{"formula": "MgZr₂Cu", "sg": "P4mm, No. 99", "xc": "DFT (r2SCAN)", "states at the Fermi level per eV per atom of its element (Zr 4d)": 0.54, "states at the Fermi level per eV per atom of its element (Cu 3d)": 0.060}
{"formula": "Pr₃Co₃Ga", "sg": "Cmcm, No. 63", "xc": "DFT (r2SCAN)", "states at the Fermi level per eV per atom of its element (Pr 5d)": 0.63, "states at the Fermi level per eV per atom of its element (Co 3d)": 0.55, "states at the Fermi level per eV per atom of its element (Ga 4s)": 0.039, "states at the Fermi level per eV per atom of its element (Ga 4p)": 0.52}